Simulation summary

G0W0 from r2SCAN run on Ca(SCN)2 (C2/m), start: r²SCAN finished: lowest direct Eg^QP (G0W0 from r2SCAN) = 5.51 eV, smallest vertical gap minus band gap by single-shot GW on r2SCAN orbitals = 0.25 eV
G0W0 from r2SCAN run on In3AlSe5S (Pm) finished: lowest direct Eg^QP (G0W0 from r2SCAN) = 1.67 eV, smallest vertical gap minus band gap by single-shot GW on r2SCAN orbitals = 0.05 eV
G0W0 from r2SCAN run on tetragonal Au2Sr5O8 (I4/mmm), start: r²SCAN finished: lowest direct Eg^QP (G0W0 from r2SCAN) = 3.39 eV, smallest vertical gap minus band gap by single-shot GW on r2SCAN orbitals = 0.00 eV
G0W0 from r2SCAN run on rhombohedral ScSbO3 (R-3) finished: lowest direct Eg^QP (G0W0 from r2SCAN) = 5.80 eV, smallest vertical gap minus band gap by single-shot GW on r2SCAN orbitals = 0.88 eV
G0W0 from r2SCAN run on tetragonal MgSb2O4 (P42/mbc), start: r²SCAN finished: lowest direct Eg^QP (G0W0 from r2SCAN) = 4.15 eV, smallest vertical gap minus band gap by single-shot GW on r2SCAN orbitals = 0.00 eV
G0W0 from r2SCAN run on orthorhombic AuLi7N2 (Cmmm), start: r²SCAN finished: lowest direct Eg^QP (G0W0 from r2SCAN) = 0.57 eV, smallest vertical gap minus band gap by single-shot GW on r2SCAN orbitals = 0.00 eV
G0W0 from r2SCAN run on KPH2 (Imm2) finished: lowest direct Eg^QP (G0W0 from r2SCAN) = 4.34 eV, smallest vertical gap minus band gap by single-shot GW on r2SCAN orbitals = 0.00 eV
G0W0 from r2SCAN run on double perovskite TaAlSr2O6 finished: lowest direct Eg^QP (G0W0 from r2SCAN) = 5.98 eV, smallest vertical gap minus band gap by single-shot GW on r2SCAN orbitals = 0.00 eV
G0W0 from r2SCAN run on orthorhombic CaNaSb (Pnma) finished: lowest direct Eg^QP (G0W0 from r2SCAN) = 2.28 eV, smallest vertical gap minus band gap by single-shot GW on r2SCAN orbitals = 0.04 eV
G0W0 from r2SCAN run on Cs2SiP2 (Ibam) finished: lowest direct Eg^QP (G0W0 from r2SCAN) = 2.83 eV, smallest vertical gap minus band gap by single-shot GW on r2SCAN orbitals = 0.28 eV
G0W0 from r2SCAN run on half-Heusler SnPtHf finished: lowest direct Eg^QP (G0W0 from r2SCAN) = 2.36 eV, smallest vertical gap minus band gap by single-shot GW on r2SCAN orbitals = 1.21 eV
G0W0 from r2SCAN run on orthorhombic ordered SnSe0.5S0.5 (Pmn21), start: r²SCAN finished: lowest direct Eg^QP (G0W0 from r2SCAN) = 1.50 eV, smallest vertical gap minus band gap by single-shot GW on r2SCAN orbitals = 0.42 eV
G0W0 from r2SCAN run on Sr3MgGe2O8 (C2/c), start: r²SCAN finished: lowest direct Eg^QP (G0W0 from r2SCAN) = 6.72 eV, smallest vertical gap minus band gap by single-shot GW on r2SCAN orbitals = 0.00 eV
G0W0 from r2SCAN run on rhombohedral NHF6 (R3m), start: r²SCAN finished: lowest direct Eg^QP (G0W0 from r2SCAN) = 8.96 eV, smallest vertical gap minus band gap by single-shot GW on r2SCAN orbitals = 0.09 eV
G0W0 from r2SCAN run on monoclinic NbLaBa2O6 (C2/m) finished: lowest direct Eg^QP (G0W0 from r2SCAN) = 4.98 eV, smallest vertical gap minus band gap by single-shot GW on r2SCAN orbitals = 0.11 eV
G0W0 from r2SCAN run on monoclinic MgCa4Si2N6 (C2/m), start: r²SCAN finished: lowest direct Eg^QP (G0W0 from r2SCAN) = 4.42 eV, smallest vertical gap minus band gap by single-shot GW on r2SCAN orbitals = 0.42 eV
G0W0 from r2SCAN run on LuInGa2O6 (P-1), start: r²SCAN finished: lowest direct Eg^QP (G0W0 from r2SCAN) = 4.74 eV, smallest vertical gap minus band gap by single-shot GW on r2SCAN orbitals = 0.11 eV
G0W0 from r2SCAN run on rhombohedral Th2Rb2P3F (R-3m) finished: lowest direct Eg^QP (G0W0 from r2SCAN) = 1.82 eV, smallest vertical gap minus band gap by single-shot GW on r2SCAN orbitals = 0.13 eV
G0W0 from r2SCAN run on rhombohedral CdFr4P2 (R-3m), start: r²SCAN finished: lowest direct Eg^QP (G0W0 from r2SCAN) = 1.44 eV, smallest vertical gap minus band gap by single-shot GW on r2SCAN orbitals = 0.34 eV
G0W0 from r2SCAN run on tetragonal K3GeF7 (P4/mbm), start: r²SCAN finished: lowest direct Eg^QP (G0W0 from r2SCAN) = 9.98 eV, smallest vertical gap minus band gap by single-shot GW on r2SCAN orbitals = 0.00 eV
G0W0 from r2SCAN run on triclinic InScAg2F12 (P-1), start: r²SCAN finished: lowest direct Eg^QP (G0W0 from r2SCAN) = 2.90 eV, smallest vertical gap minus band gap by single-shot GW on r2SCAN orbitals = 0.06 eV
G0W0 from r2SCAN run on rhombohedral GaGeSe (R-3m), start: r²SCAN finished: lowest direct Eg^QP (G0W0 from r2SCAN) = 1.32 eV, smallest vertical gap minus band gap by single-shot GW on r2SCAN orbitals = 0.00 eV
G0W0 from r2SCAN run on monoclinic Sn2AlLiAs4 (Pc), start: r²SCAN finished: lowest direct Eg^QP (G0W0 from r2SCAN) = 1.47 eV, smallest vertical gap minus band gap by single-shot GW on r2SCAN orbitals = 0.00 eV
G0W0 from r2SCAN run on Cd2TeI2 (I-4m2), start: r²SCAN finished: lowest direct Eg^QP (G0W0 from r2SCAN) = 2.96 eV, smallest vertical gap minus band gap by single-shot GW on r2SCAN orbitals = 0.00 eV